First-principles data

CuCo₂Ta (space group I4/mmm) by r2SCAN => magnetic moment per atom 0.00 μB per atom
SnInAu₆ (space group P4/mmm) by r2SCAN => partial DOS of Au 5d states at E_F per eV and Au atom 0.085, partial DOS of In 5s states at E_F per eV and In atom 0.16, partial DOS of In 5p states at E_F per eV and In atom 0.34, partial DOS of Sn 5s states at E_F per eV and Sn atom 0.11, partial DOS of Sn 5p states at E_F per eV and Sn atom 0.49